Calculated properties

Formula  Symmetry  Case  Theory  Remark  r_min(Au–O), charge state q = +2 [Å]  off-center displacement of Au (charge state +2) [Å]  r_min(Au–O), charge state q = 0 [Å]  off-center displacement of Au (charge state 0) [Å]  r_min(Au–O), charge state q = -1 [Å]  off-center displacement of Au (charge state -1) [Å]
α-quartz SiO₂  P3₂21  Au-on-Si substitution  HSE06  this charge state isn't settled  1.92  1.70  1.92  0.20  1.94  0.11